First-principles data

LAK run on W8Al3B (P422) (remark: doubtful: it includes the strain energy of another functional's geometry) finished: formation energy = 0.1 eV per atom
OFR2 run on cubic W3Mo (Pm-3n, No. 223) finished: DOS near EF (about ±0.2 eV) = 0.339 states/eV per atom
DFT-PBEsol run on monoclinic Mg5VO6 (C2/m, No. 12) finished: electron effective mass = 0.35 mₑ
DFT-r2SCAN run on tetragonal Ga3Al2P5 (I-4m2, No. 119) finished: minimum optical phonon frequency ω_min at the Γ point (imaginary modes negative) = 81.68 cm^-1, lattice thermal conductivity at 300 K, averaged over x, y and z = 43.82 W/m·K, 300 K lattice thermal conductivity (LTC) transverse to the c axis = 51.49 W/m·K, lattice thermal conductivity (κxx + κyy + κzz)/3 at 300 K with one isotope per element = 45.13 W/m·K
DFT-HSE06 run on monoclinic Cs3RbCu2P2 (Pm, No. 6) finished: calculated bandgap = 1.6 eV
TASK run on trigonal Mg2Hg2Se3Te (P3m1, No. 156) finished: calculated smallest valence-to-conduction band gap at the same k-point = 1.007 eV
DFT-HSE06 run on stannite CuZn2InS4 (I-42m, No. 121), [110] axis strained uniaxially by +2.4% finished: average volume per atom = 21 Å3/atom
rVV10 run on triclinic Al2SeSCl2 (P-1, No. 2) (remark: without LO-TO splitting) finished: highest phonon wavenumber at q = 0 (without LO–TO splitting) = 538 cm^-1
PET-OMat-S (machine-learned potential) run on orthorhombic Cu4Al (Cmmm, No. 65) finished: average volume per atom = 14 Å3/atom
DFT-r2SCAN run on zircon-type YVO4, under +3% shear between [001] and [100] finished: minimum optical phonon frequency ω_min at the Γ point (imaginary modes negative) = 92.02 cm^-1
DFT-HSE06 run on GaAlNP (P3m1), at 4.5 GPa finished: calculated bandgap = 0.0 eV
DFT-r2SCAN run on LuAgSSe (R-3m), +3% biaxial strain in the (11-20) plane finished: low-frequency dielectric constant = 24